Calculations on tetragonal Na$_{3}$PaO$_{4}$ (#139) with HSE06 yield a computed least direct gap of 5.39 eV, a density of 5.53 g/cm³ and an energy above competing phases of -39 meV/atom.
With HSE06, we obtain for tetragonal ordered ZnSe$_{0.75}$S$_{0.25}$ (#121) a computed least direct gap of 2.68 eV.
Calculations on LaTiNbO6 (P3) with HSE06 yield a computed least direct gap of 5.25 eV.
With HSE06, we obtain for Na2HgGeTe4 (I-4) a computed least direct gap of 1.68 eV.
With HSE06, we obtain for tetragonal ordered Mg$_{0.8}$Cd$_{0.2}$Te (#82) a computed least direct gap of 2.89 eV, a density of 4.13 g/cm³ and an energy above competing phases of 2 meV/atom.
Calculations on monoclinic Ce$_{3}$Th$_{4}$O$_{14}$ (#12) with HSE06 yield a computed least direct gap of 3.52 eV.
Calculations on Sc3Ga5O12 (Ia-3d) with r2SCANh yield a computed least direct gap of 5.21 eV, a density of 5.30 g/cm³ and an energy above competing phases of 51 meV/atom.
With HSE06, we obtain for Tl3PrS3 (R-3) (remark: 4f levels left out) a computed least direct gap of 2.20 eV and a computed band gap with spin-orbit coupling of 2.12 eV.
With HSE06, we obtain for tetragonal Mg$_{3}$MnTe$_{4}$ (#121) a computed least direct gap of 3.16 eV and a computed band gap with spin-orbit coupling of 3.00 eV.
Calculations on Ba4P2O (Cmce) with HSE06 yield a computed least direct gap of 1.63 eV and a computed band gap with spin-orbit coupling of 1.62 eV.
With HSE06, we obtain for monoclinic LaAsP (#14) a computed least direct gap of 1.25 eV.
With HSE06, we obtain for monoclinic Rb$_{2}$GeSe$_{3}$ (#12) a computed least direct gap of 2.61 eV, a density of 3.70 g/cm³ and an energy above competing phases of -21 meV/atom.